Computed values

Task: estimate the r²SCAN result for a (112)-oriented surface of orthorhombic YNiZn (Pnma) (no spin).
Answer: work function 3.61 eV

Q: What does r2SCAN+rVV10 give for a (10-12)-oriented surface of hexagonal La10Sb3Te3 (P-62m)?
A: The work function is 2.86 eV.

Q: What does r²SCAN give for Ba7Nb4MoO20 (P3m1)?
A: The formation energy per atom is -3.11 eV atom⁻¹.

Q: What does r²SCAN give for Y6Bi17RhO36 (P1)?
A: The modulus of rigidity (G) is 24 GPa and the modulus of elasticity is 62 GPa.

Task: estimate the r²SCAN result for tetragonal CaInN (P4/nmm).
Answer: modulus of rigidity (G) 49 GPa and modulus of elasticity 122 GPa

Task: estimate the r²SCAN result for a (010)-oriented surface of orthorhombic BaMgO2 (Cmcm).
Answer: E_surf 0.95 J m-2

Q: What does r2SCAN+U give for triclinic Sr15Cu8SnIr8O48 (P1)?
A: The formation energy per atom is -1.85 eV atom⁻¹.

Q: What does r²SCAN give for a (102)-oriented surface of tetragonal DyNi4P3 (P4/mmm) (remark: on (102), nearest to Ni)?
A: The EFS(CH4 dissociation, adjacent fragments, r²SCAN) is 0.97 eV.

Q: What does r2SCAN+rVV10 give for a (001)-oriented surface of orthorhombic CuAlSnS4 (Imma)?
A: The E_surf is 0.67 J m-2.

Q: What does r²SCAN give for dolomite-type SrSn(BO3)2 (R-3)?
A: The magnetization M is 0.00 μB/atom.

Task: estimate the r2SCAN+rVV10 result for titanite-type CaSi2O5 (C2/c).
Answer: modulus of rigidity (G) 68 GPa and modulus of elasticity 183 GPa

Task: estimate the r2SCAN+U result for rhombohedral Cu3MgFe2O8 (R-3m).
Answer: formation energy per atom -1.41 eV atom⁻¹